Simulation summary

formula & symmetry & system & theory & remark & result \\
\hline
In2Al2N3Sb & Cm & - & r²SCAN & - & lowest ω_opt(Γ) (< 0 if imaginary) 77.48 1/cm \\
Ga3Al4P6As & R3m & - & DFT-LDA & - & harmonic average of the effective mass of holes over crystal directions 0.261 m0 \\
ZnMg3O4 & #156 & +1% axial strain in the [0001] direction & PET-MAD-S 1.6 (machine-learned potential) & - & elastic strain energy 0.678 meV atom⁻¹; uniaxial stress (+ tensile, − compressive) 1.777 GPa \\
CdMgCa2O4 & #65 & - & r²SCAN+D3(BJ)-ATM & doubtful & harmonic average of the effective mass of holes over crystal directions 1.100 m0 \\
Zn3HgOTe3 & #160 & - & r²SCAN & - & lowest ω_opt(Γ) (< 0 if imaginary) -181.0 1/cm \\
LuAcK2Se4 & #10 & - & r²SCAN & - & average nearest-neighbor distance at the 6-coordinate Lu site 2.888 Å \\
NaZnSeH & R-3m & -1.5% biaxial strain in the (11-20) plane & M06-SX & - & theoretical direct gap E_g,dir 3.668 eV \\
AlAgAu2 & #123 & - & HISS & - & N(E) within ~0.2 eV of E_F 0.217 states/eV per atom \\
Ba2Hg & I4/mmm & - & HSE & - & theoretical bandgap 0.00 eV \\
indium phosphide (InP) & #194 & - & vdW-DF3-opt2 & - & N(E) within ~0.4 eV of E_F 0.392 states/eV per atom \\
AlGa2NP2 & #44 & -3% equibiaxial strain in (001) & N12 & - & average volume per atom 15.8 Å³/atom \\
BiNbTi2 & #123 & - & WC & - & N(E) within ~0.2 eV of E_F 0.805 states/eV per atom; average electron speed at the Fermi level 3.153 10⁵ m/s \\